Q: What does PBEsol give for MgPtScSi (No. 186) (-4.5% [1-100] uniaxial strain, lateral dimensions fixed)?
A: The calculated band gap is 0.00 eV.

Q: What does r2SCAN give for ordered Ta$_{0.5}$Nb$_{0.5}$As$_{0.25}$P$_{0.75}$ (No. 5) (+2% [100] uniaxial strain, lateral dimensions fixed)?
A: The mean distance to the nearest neighbour is 2.546 Å, the shortest distance from P to its first shell of neighbours is 2.535 Å and the longest distance from P to its first shell of neighbours is 2.613 Å.

Task: estimate the HSE06@PBE result for ordered Sn$_{0.5}$Ge$_{0.5}$O (No. 129) (+1.5% (001) biaxial strain).
Answer: calculated band gap 1.91 eV

Q: What does LDA give for AsMgNa (No. 129) (uniaxial strain ε = -0.5% along [100])?
A: The energy relative to the unstrained cell is 0.140 meV/atom and the uniaxial stress, positive in tension is -0.408 GPa.

Task: estimate the SevenNet-0 (machine-learned potential) result for Pb$_{4}$S$_{5}$Sn (No. 139) (2 GPa).
Answer: volume 25.7 Å³/atom

Q: What does LDA give for O$_{3}$S$_{3}$W$_{2}$ (No. 35) (+1% [010] uniaxial strain, lateral dimensions fixed)?
A: The calculated band gap is 0.00 eV.

Q: What does rVV10 give for BMn$_{3}$N$_{3}$ (No. 123) (at the lattice parameters of Zn$_{3}$BN$_{3}$)?
A: The density of states within about 0.2 eV of the Fermi level is 0.515 states/eV per atom, the spin polarisation near the Fermi level is 37.09 % and the largest spin moment on one atom is 3.492 μB.

Q: What does r2SCAN give for Fe$_{5}$Li$_{5}$Ni$_{2}$O$_{12}$ (No. 5)?
A: The magnetic moment is 0.38 μB/atom.

Task: estimate the PBE+D3(BJ) result for ordered Hf$_{0.5}$Zr$_{0.5}$Se$_{1.25}$Te$_{0.75}$ (No. 6) (-1.2% (100) biaxial strain).
Answer: density of states within about 0.4 eV of the Fermi level 0.240 states/eV per atom, energy relative to the unstrained cell 1.992 meV/atom and mean in-plane stress, positive in tension -0.985 GPa

Task: estimate the PET-MAD-S 1.6 (machine-learned potential) result for Al$_{2}$As$_{4}$InN$_{8}$Y (No. 8).
Answer: volume 13.6 Å³/atom

Q: What does PBE give for CrNaSe$_{2}$ (No. 12) (2 GPa) (remark: not the ground state)?
A: The electron effective mass is 0.50 m_e.

Q: What does LDA give for Br$_{2}$Cd$_{3}$Cl$_{2}$F$_{2}$ (No. 69)?
A: The electron effective mass is 0.28 m_e.

Q: What does GW (G₀W₀@PBEsol) give for AlBN$_{2}$ (No. 115) (-1.5% (001) biaxial strain)?
A: The calculated band gap is 4.64 eV.

Q: What does HSE06 give for a 2D slab of SbScTe$_{3}$?
A: The calculated band gap is 1.57 eV.

Q: What does r2SCAN give for MoSi$_{4}$TaZr$_{2}$ (No. 25)?
A: The formation energy is -0.40 eV/atom.

Task: estimate the r2SCAN result for Sr3Ti2MnO9 (P63/mmc).
Answer: largest spin moment on one atom 2.800 μB

Task: estimate the LDA result for ordered HfSTe$_{0.5}$Se$_{0.5}$ (No. 156).
Answer: density of states within about 0.4 eV of the Fermi level 0.174 states/eV per atom

Task: estimate the PBE+D3(BJ) result for ordered Sn$_{0.5}$Ge$_{0.5}$S$_{2}$ (No. 156).
Answer: electron effective mass 0.36 m_e

Task: estimate the PW91 result for NbSbSe$_{2}$Te$_{2}$ (No. 187).
Answer: density of states within about 0.2 eV of the Fermi level 0.691 states/eV per atom

Q: What does PBE+D3(BJ) give for NbScSe$_{2}$Te$_{2}$ (No. 187)?
A: The density of states within about 0.2 eV of the Fermi level is 0.965 states/eV per atom.

Q: What does PBE give for ordered SrZr$_{0.5}$Ti$_{0.5}$O$_{3}$ (No. 123) (remark: doubtful: it includes the strain energy of another functional's geometry)?
A: The formation energy is -3.19 eV/atom.

Task: estimate the PBE result for CuPb$_{3}$Zr$_{5}$ (No. 193) (-0.5% (0001) biaxial strain).
Answer: density of states within about 0.4 eV of the Fermi level 0.785 states/eV per atom, energy relative to the unstrained cell 0.778 meV/atom and mean in-plane stress, positive in tension -1.206 GPa

Q: What does HSE06 give for ordered ZnSe$_{0.5}$S$_{0.5}$ (No. 156)?
A: The calculated band gap is 2.71 eV.

Task: estimate the PBE+D3(BJ) result for CK$_{4}$PbS (No. 160).
Answer: electron effective mass 1.81 m_e

Q: What does PBE give for ordered Sn$_{0.125}$Si$_{0.875}$C (No. 6) (under +4.5% shear between [010] and [001]) (remark: without LO-TO splitting)?
A: The highest zone-center phonon is 896 cm-1.

Task: estimate the LDA result for Te$_{2}$Zr (No. 164) (+2% (0001) biaxial strain).
Answer: density of states within about 0.2 eV of the Fermi level 0.304 states/eV per atom, mean Fermi velocity 4.787 10⁵ m/s, energy relative to the unstrained cell 6.359 meV/atom and mean in-plane stress, positive in tension 1.821 GPa

Q: What does SevenNet-0 (machine-learned potential) give for GeP$_{4}$Si$_{2}$ (No. 11)?
A: The volume is 22.4 Å³/atom.

Q: What does PBE give for Sr2SnTiO6 (P4/mmm)?
A: The formation energy is -2.66 eV/atom.

Q: What does LDA give for CGa$_{2}$S (No. 156) (at the lattice parameters of Al$_{2}$CS)?
A: The lowest optical phonon at the zone centre (negative if imaginary) is 99.22 cm⁻¹, the mean electronic relative permittivity is 8.180 and the long-wavelength refractive index (mean over directions) is 2.860.

Task: estimate the GLLB-SC result for B$_{3}$NP$_{2}$ (No. 36).
Answer: hole mass (harmonic mean over directions) 0.368 m_e

Task: estimate the vdW-DF-cx result for MgO$_{3}$Zn$_{2}$ (No. 156) (+0.75% (0001) biaxial strain).
Answer: lowest optical phonon at the zone centre (negative if imaginary) 87.74 cm⁻¹

Q: What does HSE06 give for MgHgIn4S8 (F-43m) (+4.5% biaxial strain in the (110) plane, other dimensions held)?
A: The calculated band gap is 1.28 eV.